formula, space group, system, measured, method, remark, result
Ni2GeSi(001) surface, P21/m, film thickness 5.8 Å, -, PBE, -, mean distance to the nearest neighbour 2.304 Å; distance between the film's outermost nuclei 4.570 Å; shortest distance between two atoms 2.268 Å
GeTiO3, R-3, "2D form, 2 monolayers", -, LDA, -, calculated band gap 1.4 eV
GaSe (gallium selenide), -, 2D form, -, PBE, -, lattice constant a 3.813 Å; mean distance to the nearest neighbour 2.482 Å; height between the outermost atoms 4.821 Å; mean distance from Se to its 3 nearest neighbours 2.496 Å
Y2TaNbO8 (yttrium tantalum niobium oxide), C2, "Ba_Y (site 2 of 2), sublattice concentration 1/4", -, r²SCAN, doubtful: it includes the strain energy of another functional's geometry, substitution energy 5.9 eV
CeTe (cerium telluride), -, "slab model of the (110) surface, t ≈ 8 Å, outermost Ce atoms replaced with Bi", -, PBEsol, -, largest spin moment on one atom 0.507 μB
ZrHf3O8 (zirconium hafnium oxide), C222, -, -, MACE-MPA-0 (machine-learned potential), -, formation energy -3.7 eV per atom
WMoS2Se2, Pm, "N_S (site 2 of 4), sublattice concentration 1/8", -, r2SCAN+rVV10, -, calculated gap between filled and empty levels 0.000 eV
Bi5SbTe9, Cm, "2D form, thickness 1 layer", -, SevenNet-l3i5+D3(BJ) (machine-learned potential), -, cleavage energy 0.5 J/m²
Ti-Nb-Ru-Al compound TiNb3Ru6Al2, P-3m1, "(10-10) surface plane, film thickness 7.5 Å", -, r²SCAN, -, calculated band gap 0.0 eV
Sb2STe2, R3m, -, -, PBE+D3(BJ), "doubtful: the k-points may have missed a band edge, or a crossing of bands", calculated band gap 0.4 eV
MgGeN2(11-20) surface, P3m1, film thickness 9.6 Å, -, PBE, -, electron affinity 4.0 eV
rock-salt HfC, Fm-3m, "(110) surface, 9.7 Å film", "HfC (phase not stated): mean surface energy = 1.825 J/m² (1773 K, multiphase equilibrium)", LDA, -, surface energy 4.1 J/m²
WSiC2, R3m, -, -, r2SCAN+rVV10, -, density of states within about 0.4 eV of the Fermi level 0.374 states/eV per atom
ZrNbF6 (zirconium niobium fluoride), Fm-3m, "Ta_Zr, sublattice concentration 1/4", -, r²SCAN, doubtful, density of states within about 0.4 eV of the Fermi level 0.812 states/eV per atom
Sn2SSe, Amm2, "sheet, 2 layers", -, rev-vdW-DF2, doubtful, ionization energy 4.5 eV
Co-Ni-Al compound CoNiAl2, P4/mmm, "(110) surface plane, film thickness 6.0 Å", -, LDA, doubtful: it includes the strain energy of another functional's geometry, surface energy 2.3 J/m²
Zr4CN3, Pm-3m, -, -, PBE, -, density of states within about 0.4 eV of the Fermi level 0.294 states/eV per atom; energy of mixing from ZrN and ZrC in the Fm-3m structure -35.42 meV/atom
Pd-Au compound PdAu, R-3m, "Pt_Pd, +0.8% biaxial strain in the (0001) plane (cubic {111}), 1 in 16 substituted", -, r²SCAN, -, density of states within about 0.4 eV of the Fermi level 0.590 states/eV per atom
GeSi2O6, C2, -, -, HSE06@PBE, -, calculated widest gap near the Fermi level 6.678 eV; calculated gap between filled and empty levels 6.678 eV
Ta-In-Sn compound Ta6InSn, Pm-3, "V_In⁰, cell size N_atoms = 32", -, PBE, -, density of states within about 0.4 eV of the Fermi level 1.142 states/eV per atom
CdZn2O3 (cadmium zinc oxide), Cmc21, "V_Cd⁰, cell size N_atoms = 24", -, r2SCAN+D4, -, net spin moment of the cell 1.921 μB; largest spin moment on one atom 0.481 μB
NbMoS4 (niobium molybdenum sulfide), P-6m2, "As_S (next to 3 Nb), sublattice concentration 1/16", -, PET-OMat-S (machine-learned potential), doubtful: it includes the strain energy of another functional's geometry, substitution energy 1.9 eV
B3AlP4, P-4m2, "Se_P (next to 4 B), with 6.25% selenium", -, PBEsol, -, calculated gap between filled and empty levels 0.000 eV
PbSi3C2Ge2, Pm, -, -, PW91, doubtful: it includes the strain energy of another functional's geometry, formation energy 0.4 eV per atom